DFT-PBEsol predicts that Ti3Ag3Au in Cmmm has a volume of 16.4 Å³ per atom.
rev-vdW-DF2 gives VBr$_{2}$I in Ama2, No. 40 (udud magnetic order) a mean distance to the nearest neighbour of 2.579 Å.
DFT-HSE06 gives Co$_{4}$PtPd$_{2}$Ni$_{3}$ intermetallic in P4mm, No. 99 (external pressure of 20 GPa) a computed band gap of 0.00 eV.
DFT-PBEsol predicts that Cu2RhI6 in R-3 has a density of states within about 0.2 eV of the Fermi level of 1.110 states/eV per atom.
DFT-PBEsol predicts that Mn$_{2}$Fe$_{4}$PdNi$_{5}$ intermetallic in Pmm2, No. 25 has a density of 9.024 g/cm³, a mean distance to the nearest neighbour of 2.445 Å, a lattice constant a of 2.520 Å, a lattice constant b of 3.540 Å, a lattice constant c of 15.12 Å and a mean distance from the Pd site to its 12 nearest neighbours of 2.604 Å.
DFT-r2SCAN predicts that Pd$_{6}$Pt intermetallic in C2/m, No. 12 has a density of states within about 0.2 eV of the Fermi level of 2.000 states/eV per atom, a shear modulus (Hill average) of 45.45 GPa, a Young's modulus (Hill average) of 126.7 GPa, a Poisson's ratio (Hill average) of 0.393, a longitudinal speed of sound in a polycrystal of 4.418 km/s and a transverse speed of sound in a polycrystal of 1.854 km/s.
DFT-PBEsol gives the potassium calcium hafnium selenide K$_{2}$CaHfSe$_{4}$ in P2/m, No. 10 a volume of 27.0 Å³ per atom.
vdW-DF gives the lithium scandium zirconium oxide LiScZr$_{2}$O$_{6}$ in R3, No. 146 an energy of formation of -3.49 eV per atom.
DFT (LDA) predicts that the manganese gallium germanide MnGaGe in P4/nmm, No. 129 (ferromagnetic) (remark: doubtful: the result may owe much to the strain of another method's geometry) has a largest spin moment on one atom of 2.180 μB. When MnGaGe (Cu2Sb type, P4/nmm) is measured, the ordered moment is 1.66 μB (for Mn, M(I) site).
SevenNet-l3i5 (machine-learned potential) gives the lithium silver oxide Li$_{5}$AgO$_{4}$ in C2/m, No. 12 (remark: without LO-TO splitting) a top optical phonon of 602 cm⁻¹.
DFT-HSE06 gives Mg6SnSiNF in F-43m (-1.6% uniaxial strain along [111]) an energy relative to the unstrained cell of 1.556 meV/atom and a uniaxial stress, positive in tension of -1.938 GPa.
DFT-r2SCAN gives GaB$_{2}$P$_{2}$Sb in P3m1, No. 156 a volume of 16.6 Å³ per atom.
TASK predicts that the radium bismuth oxide RaBi$_{2}$O$_{6}$ in P$\bar{3}$1m, No. 162 has a computed band gap of 2.35 eV.
r2SCAN+SOC predicts that Zr6PdSe2 in P-62m (at 10 GPa) has a density of states within about 0.2 eV of the Fermi level of 0.485 states/eV per atom.
DFT-r2SCAN predicts that V7Ru in I4/mmm has a density of states within about 0.2 eV of the Fermi level of 1.080 states/eV per atom.
DFT-r2SCAN gives ordered Cd$_{0.2}$Hg$_{0.8}$Se in I$\bar{4}$, No. 82 (biaxially strained by -3% in the (001) plane) a lattice constant a of 9.481 Å, a lattice constant c of 6.455 Å, a density of 7.495 g/cm³, a mean distance to the nearest neighbour of 2.657 Å, a shortest distance from Se to its first shell of neighbours of 2.648 Å and a longest distance from Se to its first shell of neighbours of 2.672 Å.